Calculated properties

Ta2MoO8 (Cmm2) by r2SCAN meta-GGA -> lowest zone-centre optic mode frequency (negative when imaginary) -331.9 cm^-1, direction-averaged optical dielectric constant 5.434, n$_{avg}$ (long-wavelength limit, mean over directions) 2.331
orthorhombic PtSSe (Pmn2$_1$) by rVV10 -> lowest zone-centre optic mode frequency (negative when imaginary) 24.68 cm^-1
hexagonal NbTe (P6$_3$/mmc) by DFT-LDA -> lowest zone-centre optic mode frequency (negative when imaginary) 132.3 cm^-1
orthorhombic Y$_3$GaO$_6$ (Cmc2$_1$), under 4 GPa by SevenNet-l3i5 (machine-learned potential) -> lowest zone-centre optic mode frequency (negative when imaginary) 89.32 cm^-1
tetragonal Ca$_2$PtSn (P4/mmm) by DFT (PBEsol) -> lowest zone-centre optic mode frequency (negative when imaginary) 66.73 cm^-1
monoclinic CaBiO$_2$Cl (P2$_1$/m) by DFT (PBEsol) -> lowest zone-centre optic mode frequency (negative when imaginary) 66.89 cm^-1, direction-averaged optical dielectric constant 4.163, n$_{avg}$ (long-wavelength limit, mean over directions) 2.040
tetragonal BaCa$_4$Cd (P4/mmm), +3% biaxial strain parallel to (001) by PET-OMAD-S (machine-learned potential) -> lowest zone-centre optic mode frequency (negative when imaginary) 39.14 cm^-1
trigonal CdZrSeO$_6$ (P312) by r2SCAN meta-GGA -> lowest zone-centre optic mode frequency (negative when imaginary) 20.29 cm^-1
hexagonal Ca$_3$BBiO$_3$ (P6$_3$/mmc) by r²SCAN+D4 -> lowest zone-centre optic mode frequency (negative when imaginary) 57.59 cm^-1, direction-averaged optical dielectric constant 5.397, n$_{avg}$ (long-wavelength limit, mean over directions) 2.323, double refraction (n$_e$ − n$_o$) -0.139
HgCrF6 (R-3) by DFT (PBEsol) -> lowest zone-centre optic mode frequency (negative when imaginary) 94.99 cm^-1
tetragonal LaCoP (I4$_1$md), -1.6% biaxial strain parallel to (001) by r2SCAN meta-GGA -> lowest zone-centre optic mode frequency (negative when imaginary) 86.01 cm^-1
tetragonal LuScZnIn (I4/mmm), -3% biaxial strain parallel to (110) by DFT (PBEsol) -> lowest zone-centre optic mode frequency (negative when imaginary) 63.67 cm^-1
layered hexagonal MgMoN$_2$ by r2SCAN meta-GGA -> lowest zone-centre optic mode frequency (negative when imaginary) 124.6 cm^-1, lattice thermal conductivity at 300 K, averaged over x, y and z 53.45 W/m·K, κ$_{lat}$ ⊥ c at 300 K 65.15 W/m·K, lattice thermal conductivity κ$_L$ along c at 300 K 30.05 W/m·K, isotropic average of the lattice thermal conductivity tensor at 300 K in the absence of isotopic disorder 65.06 W/m·K
tetragonal CoO (P4$_2$/mmc), with the lattice vectors of CrO by DFT (PBEsol) -> lowest zone-centre optic mode frequency (negative when imaginary) 147.8 cm^-1
trigonal PbRuTeO$_6$ (P312), +1% biaxial strain parallel to (0001) by r2SCAN meta-GGA -> lowest zone-centre optic mode frequency (negative when imaginary) 71.27 cm^-1
tetragonal KLiCdTe$_2$ (I$\bar{4}$m2) by PET-OMAD-S (machine-learned potential) -> lowest zone-centre optic mode frequency (negative when imaginary) 58.82 cm^-1, lattice thermal conductivity at 300 K, averaged over x, y and z 0.637 W/m·K, κ$_{lat}$ ⊥ c at 300 K 0.737 W/m·K, lattice thermal conductivity κ$_L$ along c at 300 K 0.438 W/m·K, isotropic average of the lattice thermal conductivity tensor at 300 K in the absence of isotopic disorder 0.646 W/m·K
tetragonal NaLiTeO$_4$ (I$\bar{4}$), under uniaxial strain of +0.8% in the [110] direction by B3LYP -> lowest zone-centre optic mode frequency (negative when imaginary) 143.7 cm^-1
trigonal H$_2$As$_2$ZrO$_6$ (P$\bar{3}$m1) by DFT-LDA -> lowest zone-centre optic mode frequency (negative when imaginary) -116.7 cm^-1
Ni2Ag2SnSb (P4mm) by DFT (PBEsol) -> lowest zone-centre optic mode frequency (negative when imaginary) 69.83 cm^-1
PdTe2 (P-3m1), -2.25% uniaxial strain along [0001] by DFT-LDA -> lowest zone-centre optic mode frequency (negative when imaginary) 83.35 cm^-1
orthorhombic LaYMn$_2$Co$_2$P$_4$ (C222) by MACE-MPA-0 (machine-learned potential) -> lowest zone-centre optic mode frequency (negative when imaginary) 91.61 cm^-1
orthorhombic BaN$_6$ (Fddd) by r2SCAN meta-GGA -> lowest zone-centre optic mode frequency (negative when imaginary) 48.98 cm^-1
triclinic CsMgBeCl$_5$ (P1) by PET-MAD-S 1.6 (machine-learned potential) -> lowest zone-centre optic mode frequency (negative when imaginary) 40.55 cm^-1
tetragonal Ti$_2$NiPt (P4mm) by DFT (PBEsol) -> lowest zone-centre optic mode frequency (negative when imaginary) 117.5 cm^-1
cubic antiperovskite Sr3GeO (Pm-3m), on the lattice of Sr3SnO by DFT-LDA (remark: doubtful) -> lowest zone-centre optic mode frequency (negative when imaginary) 56.42 cm^-1
trigonal Ga$_2$AlN$_2$P (P3m1) by DFT (PBEsol) -> lowest zone-centre optic mode frequency (negative when imaginary) 54.38 cm^-1
tetragonal TaRu$_5$Si$_4$ (P4/mmm), -0.75% biaxial strain parallel to (110) by DFT (PBEsol) -> lowest zone-centre optic mode frequency (negative when imaginary) 40.52 cm^-1
Ca2NiPt3 (R-3m) by HISS -> lowest zone-centre optic mode frequency (negative when imaginary) 74.81 cm^-1
Y4As3Sb (Cmmm) by DFT (PBEsol) -> lowest zone-centre optic mode frequency (negative when imaginary) 84.10 cm^-1
InGa5P3Sb3 (P3m1), -2% biaxial strain in the (11-20) plane by DFT (PBEsol) -> lowest zone-centre optic mode frequency (negative when imaginary) 22.31 cm^-1
Pt2Si (I4/mmm), +2.4% biaxial strain in the (100) plane, other dimensions held by PET-OMAD-S (machine-learned potential) -> lowest zone-centre optic mode frequency (negative when imaginary) 139.2 cm^-1
cubic TiMnRhGe (F$\bar{4}$3m), +1.6% equibiaxial strain in (001), other strain components zero by DFT (PBEsol) -> lowest zone-centre optic mode frequency (negative when imaginary) 198.6 cm^-1